Calculated properties

* NaAgTeI6 [R3]: DFT-LDA (remark: doubtful: it includes the strain energy of another functional's geometry) enthalpy of mixing ΔH_mix from the R-3 end members Ag2TeI6 and Na2TeI6 3.832 meV/atom